Calculated properties

Compound & Symmetry & Method & 4d-projected local density of states at the Fermi level per eV per palladium atom & 5d-projected local density of states at the Fermi level per eV per gold atom & 5s-projected local density of states at the Fermi level per eV per antimony atom & 5p-projected local density of states at the Fermi level per eV per antimony atom \\
\hline
AuPd$_{8}$Sb$_{2}$ & C2/m & r2SCAN meta-GGA & 0.37 & 0.18 & 0.16 & 0.46 \\